Computed values

2H-GaN layer (40 µm, 1e16 cm⁻³ doping) / VASP (mBJ) / breakdown voltage: 1970 V / electron drift speed at breakdown: 0.887 10⁷ cm/s
LiSi11BO24 [P1] / PBEsol / heat of formation: -2.77 eV per atom
ThRu2Ge2 [I4/mmm] / r2SCAN / mass per unit volume: 10.56 g cm⁻³ / E_coh: 6.00 eV per atom / DOS(EF): 0.45 per eV per atom
K2VO2(PO4) [Cc] / r2SCAN / heat of formation: -2.50 eV per atom